Q: What does r2SCAN+rVV10 give for VSbO4 (vanadium antimonate) (I41/amd)?
A: The total magnetic moment per atom is 0.00 Bohr magnetons per atom.